DFT results

At the DFT (LDA) level, rutile-phase TiO2 containing 1 Y in place of Ti and 1 Cl in place of O per 8 formula units (stress-free Cm structure, most stable atomic arrangement found, ideal rutile cell setting (a ≤ b)) (remark: the same calculation in PBEsol on the r2SCAN+rVV10 structure missed its lab check) shows an optical permittivity along a of 6.14, an optical permittivity along b of 6.10 and an optical permittivity along c of 6.88.

At the unimolecular rate theory on r²SCAN-D4//PBE0-D3(BJ) level, gaseous AlH2(hfac) (10 Pa in 100 Pa of N2, hfac: hexafluoroacetylacetonate) (remark: the same calculation in ωB97M-V missed its lab check on main-group rates) shows a log10 of an upper bound on the total one-step unimolecular decomposition rate in s⁻¹ (100 °C) of -20.3, a log10 of an upper bound on the total one-step unimolecular decomposition rate in s⁻¹ (200 °C) of -12.6, a log10 of an upper bound on the total one-step unimolecular decomposition rate in s⁻¹ (300 °C) of -7.5, a log10 of an upper bound on the total one-step unimolecular decomposition rate in s⁻¹ (400 °C) of -4.0 and a temperature at which an upper bound on the total one-step unimolecular decomposition rate reaches 0.01 s⁻¹ of 470 °C.

According to DFT (r2SCAN), an In atom (neighbours O at 2.10, 2.17, 2.20, 2.20 and 2.48 Å; nearest metal Ga at 2.93 Å; 1.89 Å from the defect) at an O vacancy (charge +1; the missing O was bonded to 2 In and 1 Ga; nearest metals Ga at 1.7 Å, In at 1.9 Å, In at 2.4 Å, Zn at 3.2 Å and Zn at 3.3 Å) in amorphous InGaZnO4 (cooled at 3 K/ps) (remark: not checked against measurements; a learned potential made the glass; this method's Ga and In couplings were 30 to 70% too small in two measured radicals; the isotropic part lacks core polarization; this form is never the stable one in HSE06) has an isotropic ¹¹⁵In hyperfine coupling of 1035 MHz, a principal ¹¹⁵In hyperfine value (smallest in size) of 976 MHz, a principal ¹¹⁵In hyperfine value (middle in size) of 982 MHz and a principal ¹¹⁵In hyperfine value (largest in size) of 1147 MHz.

According to LAK on r²SCAN geometries, a Ga atom (bonded to 4 O; 3.34 Å from the defect) at interstitial H (charge -1; as H on metal; nearest metals Ga at 1.5 Å, Ga at 2.9 Å, Ga at 2.9 Å, Ga at 3.0 Å and Ga at 3.3 Å) in glassy Ga2O3 (remark: such values missed their lab check; a learned potential made the glass; usually not the lowest form at this charge) has a quadrupole coupling C_Q of ⁷¹Ga of 24.8 MHz.

According to ωB97X-D3(BJ), the transition state for the gas-phase abstraction reaction Al(C2H5)3 + CH3 → Al(C2H4)(C2H5)2 + CH4 (on the doublet surface) has a magnitude of the imaginary frequency of 1659 cm-1, a Al-C distance (additional bond between the two reactants) of 2.84 Å, a Al-C Mayer bond order (additional bond between the two reactants) of 0.18, a total Hirshfeld charge on the first reactant's atoms of -0.02 e and a net spin population on the first reactant's atoms of 0.51.

According to scalar-relativistic r²SCAN, an isolated pair of neutral Zr atoms (lowest electronic state found, the interaction energy over the bare nuclei's repulsion) (remark: not checked against measurements) has a screening function (0.8 Å apart) of 0.0171 and a screening function (0.9 Å apart) of 0.0121.

According to RPBE//r²SCAN+rVV10, iodoethane adsorbed on bare Mo(110) (1.12 nm² cell) (remark: not checked against measurements) has a molecular adsorption energy (negative if bound) of -0.55 eV.

According to CCSD(T)//ωB97X-D3(BJ), the gas-phase ion-pair formation e⁻ + Se(SiMe3)2 → Se(SiMe3)⁻ + SiMe3⁺ + e⁻ (remark: not checked against measurements) has a thermochemical threshold energy at 0 K of 7.33 eV.